Computed values

Formula & System & Functional & Remark & Result \\
\hline
WF6 adsorbed on amorphous HfO2 with 6.7 OH per nm² & coverage 0.84 per nm², intact & HSE06-D3//r2SCAN+rVV10 & not checked against measurements; partly dissociated, with a bond stretched by over 18%; one small patch, and a learned potential made the glass; a bond of the surface opens & adsorption energy, defined as E(adsorbate/surface) − E(surface) − E(free adsorbate) -1.92 eV \\
HF adsorbed on α-cristobalite SiO2(101) with 4.9 Cl per nm² & coverage 0.61 per nm², intact & CCSD(T)-corrected RPA+rSE//r2SCAN+rVV10 & not checked against measurements & adsorption energy, defined as E(adsorbate/surface) − E(surface) − E(free adsorbate) -0.20 eV \\
HCOOH on clean Mo(110) & molecularly adsorbed at 0.89 per nm² & vdW-DF2 & the same calculation in r2SCAN+rVV10 missed its lab check & adsorption energy, defined as E(adsorbate/surface) − E(surface) − E(free adsorbate) -1.20 eV \\
C2H5 adsorbed on bare Cu(111) & coverage 1.14 per nm², intact & r2SCAN+rVV10 & this method missed its lab check & adsorption energy, defined as E(adsorbate/surface) − E(surface) − E(free adsorbate) -1.39 eV \\
AsH₃ adsorbate on a bare silicon (100) substrate, p(2×2) buckled-dimer surface & molecularly adsorbed at 0.85 per nm² & ωB97M-V//r2SCAN+rVV10 & the same calculation in r2SCAN+rVV10 missed its lab check; at best metastable, as a reacted form is lower in r2SCAN+rVV10 & adsorption energy, defined as E(adsorbate/surface) − E(surface) − E(free adsorbate) -1.03 eV \\
SiH3(NMe2) adsorbed on TiN(111), with a full layer of NH in the places of the next N & molecularly adsorbed at 1.08 per nm² & rev-vdW-DF2 & not checked against measurements; an idealized termination & adsorption energy, defined as E(adsorbate/surface) − E(surface) − E(free adsorbate) -0.45 eV \\
OH adsorbed on hydroxylated α-Al2O3(0001), with 15.3 bridging OH per nm² & molecularly adsorbed at 0.73 per nm² & RPBE-D3//r2SCAN+rVV10 & not checked against measurements; at best metastable, as a reacted form is lower in r2SCAN+rVV10 & adsorption energy, defined as E(adsorbate/surface) − E(surface) − E(free adsorbate) -0.57 eV \\
NH₃/CoSi₂(111) adsorption system, bare substrate with Si-Co-Si trilayer termination & molecularly adsorbed at 0.91 per nm² & vdW-DF2 & not checked against measurements & adsorption energy, defined as E(adsorbate/surface) − E(surface) − E(free adsorbate) -0.53 eV \\
Cl adatom on AlN(0001) with 3/4 of the top-layer Al atoms capped by NH₂ and 1/4 by NH₃ & adsorbate surface density 1.00 × 10¹⁸ m⁻² & r2SCAN+rVV10 & not checked against measurements; the slab has an unscreened polarization field & adsorption energy, defined as E(adsorbate/surface) − E(surface) − E(free adsorbate) -1.35 eV; adsorption energy referenced to half a gas-phase Cl₂ molecule -0.05 eV \\
Ru(EtCp)2 adsorbed on bare Si0.5Ge0.5(100), with buckled dimers (p(2×2)) & molecularly adsorbed at 0.82 per nm² & rev-vdW-DF2//r2SCAN+rVV10 & the same calculation in r2SCAN+rVV10 missed its lab check; partly dissociated, with a bond stretched by over 18%; one random arrangement of the alloy & adsorption energy, defined as E(adsorbate/surface) − E(surface) − E(free adsorbate) -1.07 eV \\
surface-bound CH₃NC(CH₃)NCH₂ on aluminum-terminated θ-CuAl₂(001) & - & optB88-vdW//rev-vdW-DF2 & the same calculation in rev-vdW-DF2 missed its lab check & energy of adsorption (negative = exothermic) -3.56 eV; formation energy taking CH₄(g), NH₃(g) and H₂(g) as reference states 2.47 eV \\
HCl(ads) on NiAl(110) with Al/Ni termination & - & rev-vdW-DF2 & this method missed its lab check & energy of adsorption (negative = exothermic) -0.23 eV \\
HNMe2 adsorbed on Ge(100)-(2×1), with one Cl on each dimer atom & molecularly adsorbed at 0.78 per nm² & r2SCAN+rVV10 & not checked against measurements & adsorption energy, defined as E(adsorbate/surface) − E(surface) − E(free adsorbate) -0.56 eV \\
BH₂Cl/Ru(0001) & - & rev-vdW-DF2 & this method missed its lab check & energy of adsorption (negative = exothermic) -2.64 eV; formation energy taking BH₃(g), HCl(g) and H₂(g) as reference states -3.59 eV \\
SiMe3Cl adsorbed on hydroxylated anatase TiO2(001), with 4.7 terminal OH per nm² & molecularly adsorbed at 0.78 per nm² & RPBE-D3//r2SCAN+rVV10 & not checked against measurements; the real surface's reconstruction is left out & adsorption energy, defined as E(adsorbate/surface) − E(surface) − E(free adsorbate) -0.70 eV \\
C₂H₂ adsorbed on the Ir(111) surface precovered with 7.8 × 10^14 CH/cm² & 1.03 nm² surface supercell & optB88-vdW//rev-vdW-DF2 & the same calculation in rev-vdW-DF2 missed its lab check on clean surfaces & energy of adsorption (negative = exothermic) -2.10 eV; change in adsorption energy relative to the clean surface (positive = weaker binding) 0.79 eV \\